Calculated properties

Cr2PdTe6 in P-31m; optB88-vdW; density of states within about 0.2 eV of the Fermi energy 0.435 states/eV per atom; spin polarisation near the Fermi level 33.12 %; largest local spin magnetic moment μ_spin 2.732 Bohr magnetons